DFT-PBEsol predicts that the (10-10) CrV2B6 surface (P6/mmm) (4.4 Å film) has a surface energy σ of 3.51 J m⁻².
PET-OMAD-S (machine-learned potential) predicts that the (100) surface of V5Al3 (I4/mmm) (3.7 Å film) has a surface energy σ of 1.98 J m⁻².
vdW-DF-C09 gives the (111) RuMg2H6 surface (Fm-3m) (3.8 Å film) (remark: doubtful: it includes the strain energy of another functional's geometry) a surface energy σ of 0.73 J m⁻².
DFT-r2SCAN predicts that the (101) RhLaAsF surface (P4/nmm) (7.3 Å film) has a surface energy σ of 1.10 J m⁻².
optB88-vdW gives the (0001) AgPt2 surface (P-3m1) (14.0 Å film) (remark: doubtful: it includes the strain energy of another functional's geometry) a surface energy σ of 1.30 J m⁻².
MS1 gives the (010) IrTe5 surface (C2/m) (6.1 Å film) (remark: doubtful: it includes the strain energy of another functional's geometry) a surface energy σ of 0.50 J m⁻².
r2SCAN+rVV10 gives the (11-20) surface of HgSnBi2 (R-3m) (8.8 Å film) (remark: doubtful: it includes the strain energy of another functional's geometry) a surface energy σ of 0.52 J m⁻².
PET-MAD-S 1.6 (machine-learned potential) predicts that the (11-20) Cu2AgSr surface (R3m) (4.3 Å film) has a surface energy σ of 0.96 J m⁻².
DFT-r2SCAN gives the (001) surface of CsInBr2 (C2/c) (13.3 Å film) (remark: doubtful: it includes the strain energy of another functional's geometry) a surface energy σ of 0.06 J m⁻².
PET-OMAD-S (machine-learned potential) predicts that the (110) surface of MgHfPtZn (F-43m) (4.5 Å film) has a surface energy σ of 1.41 J m⁻².
DFT-HSE06 predicts that the (110) AuMg2Sr surface (Cmcm) (4.1 Å film) (remark: doubtful: it includes the strain energy of another functional's geometry) has a surface energy σ of 0.67 J m⁻².
DFT-PBEsol predicts that the (110) ZnYMgCa surface (F-43m) (7.8 Å film) has a surface energy σ of 0.88 J m⁻².
DFT-HSE06 predicts that the (010) HNiOCl surface (R3m) (8.1 Å film) (remark: doubtful: it includes the strain energy of another functional's geometry) has a surface energy σ of 0.35 J m⁻².
r2SCAN+SOC predicts that the (100) surface of BaPtPdIn2 (P4/nmm) (9.5 Å film) (remark: doubtful: it includes the strain energy of another functional's geometry) has a surface energy σ of 0.76 J m⁻².
DFT-r2SCAN predicts that the (0001) Cu3Ag2 surface (R-3m) (10.7 Å film) has a surface energy σ of 0.84 J m⁻².
r2SCAN+SOC predicts that the (110) CsHSe surface (P21/m) (10.8 Å film) (remark: doubtful: it includes the strain energy of another functional's geometry) has a surface energy σ of 0.09 J m⁻².
DFT-PBEsol gives the (11-20) Sn2Cd2MgSe5 surface (R3m) (4.1 Å film) a surface energy σ of 0.23 J m⁻².
DFT-r2SCAN gives the (010) CuLaO3 surface (Pbcm) (12.6 Å film) a surface energy σ of 1.05 J m⁻².
DFT-r2SCAN predicts that the (100) AcHO2 surface (P21/m) (13.0 Å film) has a surface energy σ of 0.55 J m⁻².
DFT-r2SCAN gives the (100) Ni4La2P3 surface (I-4m2) (3.9 Å film) a surface energy σ of 1.52 J m⁻².
r2SCAN+D3(BJ)-ATM gives the (100) CuLuO3 surface (Pnma) (9.1 Å film) a surface energy σ of 1.38 J m⁻².
DFT-PBEsol predicts that the (010) GaInZn2Sr surface (Imm2) (8.7 Å film) has a surface energy σ of 0.91 J m⁻².
DFT-PBEsol predicts that the (100) Ru2LaGe2 surface (I4/mmm) (4.3 Å film) has a surface energy σ of 1.81 J m⁻².
DFT-PBEsol predicts that the (001) surface of Ba2TaN3 (C2/c) (6.6 Å film) has a surface energy σ of 0.71 J m⁻².
r2SCAN+SOC gives the (010) Sn2CuPdLa surface (P21/m) (8.9 Å film) (remark: doubtful: it includes the strain energy of another functional's geometry) a surface energy σ of 1.05 J m⁻².
DFT-r2SCAN gives the (100) Al2Os surface (I4/mmm) (9.5 Å film) a surface energy σ of 2.99 J m⁻².
DFT-r2SCAN predicts that the (11-20) Zr4GeC2As surface (P-6m2) (6.7 Å film) has a surface energy σ of 1.97 J m⁻².
MACE-MPA-0 (machine-learned potential) predicts that the (101) CuNiMg4 surface (P4/mcc) (6.0 Å film) has a surface energy σ of 0.91 J m⁻².
DFT-HSE06 predicts that the (010) MnCaF6 surface (C2/m) (8.6 Å film) has a surface energy σ of 0.60 J m⁻².
DFT (LDA) gives the (001) YGe surface (I41/amd) (5.3 Å film) (remark: doubtful: it includes the strain energy of another functional's geometry) a surface energy σ of 1.13 J m⁻².
HISS predicts that the (10-10) surface of Hf3Au2CuAl3 (P-62m) (17.5 Å film) (remark: doubtful: it includes the strain energy of another functional's geometry) has a surface energy σ of 2.15 J m⁻².
PET-MAD-S 1.6 (machine-learned potential) gives the (100) SrBa3 surface (C2/m) (12.2 Å film) a surface energy σ of 0.31 J m⁻².